Computed values

1. amorphous InGaZnO4 of low density (5.24 g/cm³), In atom (bonded to 5 O at 2.07 to 2.24 Å), defect-free, quenched sample 7: r2SCAN with semicore states (remark: such values missed their lab check, which had only other elements; a learned potential made the glass) C_Q (e²qQ/h) of ¹¹⁵In 219 MHz
2. amorphous In-Ga-Zn oxide (In:Ga:Zn = 3:1:2), In atom (bonded to 6 O at 2.10 to 2.43 Å), defect-free, quenched sample 3: r²SCAN (remark: such values missed their lab check, which had only other elements; a learned potential made the glass; the sign means little, as η is near 1) C_Q (e²qQ/h) of ¹¹⁵In 208 MHz, EFG asymmetry parameter η 0.95
3. amorphous InGaZnO_x (In/Ga/Zn molar ratio 2/1/2), In atom (bonded to 6 O at 2.10 to 2.60 Å), quenched, defect-free, sample ID 2: r2SCAN with semicore states (remark: such values missed their lab check, which had only other elements; a learned potential made the glass; the sign means little, as η is near 1) C_Q (e²qQ/h) of ¹¹⁵In 210 MHz
4. amorphous ternary oxide containing indium and zinc in a mole ratio of 5 to 1, In atom (bonded to 5 O at 2.10 to 2.20 Å), quenched, defect-free, sample ID 2: r²SCAN (remark: such values missed their lab check, which had only other elements; a learned potential made the glass) C_Q (e²qQ/h) of ¹¹⁵In 229 MHz, EFG asymmetry parameter η 0.49
5. amorphous form of In2O3, In atom (bonded to 5 O at 2.04 to 2.55 Å), quenched, defect-free, sample ID 2: HSE06 on r2SCAN geometries (remark: such values missed their lab check, which had only other elements; a learned potential made the glass) C_Q (e²qQ/h) of ¹¹⁵In 317 MHz
6. amorphous InGaZnO_x (In/Ga/Zn molar ratio 4/1/1), In atom (bonded to 6 O; 2.87 Å from the defect) at interstitial H (charge +1; as a hydroxyl; nearest metals In at 2.7 Å, In at 2.8 Å, In at 2.9 Å, In at 3.0 Å and In at 3.1 Å): LAK on r2SCAN geometries (remark: such values missed their lab check, which had only other elements; a learned potential made the glass; includes a lasting rearrangement of the glass) C_Q (e²qQ/h) of ¹¹⁵In 226 MHz
7. amorphous ternary oxide containing indium and gallium in a mole ratio of 2 to 1, In atom (bonded to 6 O; 3.64 Å from the defect) at an O vacancy (charge +2; the missing O was bonded to 2 In and 2 Ga; nearest metals Ga at 2.2 Å, In at 2.6 Å, In at 2.7 Å, Ga at 2.7 Å and Ga at 3.4 Å): r²SCAN (remark: such values missed their lab check, which had only other elements; a learned potential made the glass) C_Q (e²qQ/h) of ¹¹⁵In -210 MHz, EFG asymmetry parameter η 0.58
8. amorphous InGaZnO_x (In/Ga/Zn molar ratio 2/1/1), In atom (bonded to 6 O; 2.57 Å from the defect) at interstitial H (charge +1; as a hydroxyl; nearest metals Zn at 2.5 Å, Ga at 2.5 Å, In at 2.6 Å, Ga at 2.7 Å and In at 2.8 Å): r²SCAN (remark: such values missed their lab check, which had only other elements; a learned potential made the glass) C_Q (e²qQ/h) of ¹¹⁵In -55 MHz, EFG asymmetry parameter η 0.51
9. amorphous InGaZnO_x (In/Ga/Zn molar ratio 3/2/1), In atom (with a share of the trapped electrons; neighbours O at 2.10, 2.13, 2.35 and 2.41 Å; nearest metal In at 2.89 Å; 2.85 Å from the defect) at interstitial H (charge -1; as a hydroxyl; nearest metals Zn at 2.3 Å, In at 2.5 Å, Ga at 2.6 Å, In at 2.8 Å and In at 3.4 Å): LAK on r2SCAN geometries (remark: such values missed their lab check, which had only other elements; a learned potential made the glass; it may ionize in a larger cell; metals trap two of the electrons, and in HSE06 such forms are almost never as stable as charge +1) C_Q (e²qQ/h) of ¹¹⁵In -320 MHz, EFG asymmetry parameter η 0.62
10. amorphous ternary oxide containing indium and zinc in a mole ratio of 1 to 3, In atom (bonded to 5 O; 2.18 Å from the defect) at an O vacancy (charge +2; the missing O was bonded to 1 In and 3 Zn; nearest metals Zn at 2.1 Å, In at 2.2 Å, Zn at 2.3 Å, Zn at 2.4 Å and In at 3.4 Å): LAK on r2SCAN geometries (remark: such values missed their lab check, which had only other elements; a learned potential made the glass; includes a lasting rearrangement of the glass) C_Q (e²qQ/h) of ¹¹⁵In 220 MHz
11. amorphous InGaZnO_x (In/Ga/Zn molar ratio 3/1/1), In atom (neighbours O at 2.11, 2.13, 2.16, 2.16, 2.17 and 2.33 Å; nearest metal Zn at 3.11 Å; 2.46 Å from the defect) at interstitial H (charge +1; as a hydroxyl; nearest metals In at 2.4 Å, In at 2.5 Å, In at 2.6 Å, Ga at 3.1 Å and In at 3.1 Å): HSE06 on r2SCAN geometries (remark: such values missed their lab check, which had only other elements; a learned potential made the glass) C_Q (e²qQ/h) of ¹¹⁵In -161 MHz, EFG asymmetry parameter η 0.66
12. amorphous ternary oxide containing indium and zinc in a mole ratio of 1 to 1, In atom (bonded to 5 O; 3.59 Å from the defect) at an O vacancy (charge +2; the missing O was bonded to 4 In; nearest metals In at 1.8 Å, In at 2.3 Å, In at 2.7 Å, In at 2.7 Å and In at 3.4 Å): HSE06 on r2SCAN geometries (remark: such values missed their lab check, which had only other elements; a learned potential made the glass; the structure isn't a minimum in HSE06; includes a lasting rearrangement of the glass) C_Q (e²qQ/h) of ¹¹⁵In 197 MHz
13. amorphous ternary oxide containing indium and gallium in a mole ratio of 1 to 1, In atom (bonded to 5 O at 2.08 to 2.23 Å), quenched, defect-free, sample ID 2: r²SCAN (remark: such values missed their lab check, which had only other elements; a learned potential made the glass) C_Q (e²qQ/h) of ¹¹⁵In -225 MHz, EFG asymmetry parameter η 0.57
14. amorphous In-Zn oxide (In:Zn = 2:1), In atom (with a share of the trapped electrons; neighbours O at 2.20, 2.21, 2.26 and 2.32 Å; nearest metal In at 3.08 Å; 5.86 Å from the defect) at interstitial H (charge -1; as a hydroxyl; nearest metals Zn at 2.6 Å, In at 2.7 Å, In at 2.8 Å, Zn at 2.9 Å and In at 3.1 Å): r²SCAN (remark: such values missed their lab check, which had only other elements; a learned potential made the glass; it may ionize in a larger cell; metals trap two of the electrons, and in HSE06 such forms are almost never as stable as charge +1) C_Q (e²qQ/h) of ¹¹⁵In 313 MHz, EFG asymmetry parameter η 0.59
15. amorphous ternary oxide containing indium and gallium in a mole ratio of 3 to 1, In atom (neighbours O at 2.06, 2.11, 2.16, 2.25 and 2.32 Å; H at 1.89 Å; nearest metal In at 3.26 Å; 1.89 Å from the defect) at interstitial H (charge -1; as H on metal; nearest metals In at 1.9 Å, In at 2.0 Å, Ga at 3.0 Å, In at 3.1 Å and In at 3.4 Å): HSE06 on r2SCAN geometries (remark: such values missed their lab check, which had only other elements; a learned potential made the glass; usually not the lowest form at this charge; includes a lasting rearrangement of the glass) C_Q (e²qQ/h) of ¹¹⁵In 200 MHz, EFG asymmetry parameter η 0.47
16. amorphous InGaZnO_x (In/Ga/Zn molar ratio 5/1/3), In atom (bonded to 6 O; 3.36 Å from the defect) at an O vacancy (charge +2; the missing O was bonded to 3 In and 1 Ga; nearest metals In at 2.3 Å, In at 2.3 Å, Ga at 2.5 Å, In at 2.6 Å and In at 3.4 Å): r²SCAN (remark: such values missed their lab check, which had only other elements; a learned potential made the glass) C_Q (e²qQ/h) of ¹¹⁵In 250 MHz, EFG asymmetry parameter η 0.62